an adlayer of atomic W on Si-terminated tetragonal WSi2(112), 1.24 nm² cell
functional: r2SCAN+rVV10//rev-vdW-DF2
remark: not checked against measurements; at best metastable in rev-vdW-DF2
average formation energy per adsorbed species at 18.5 per square nanometre, referred to solid tungsten: 0.97 eV